Simulation summary

LaPdSb2 [P4/nmm]
functional: r2SCAN
shear modulus: 29 GPa
Young's modulus: 75 GPa

Ho<sub>5</sub>Tl<sub>4</sub> [P6<sub>3</sub>/mcm, #193], (11-22) surface plane
functional: PBEsol
surface energy: 1.09 J/m²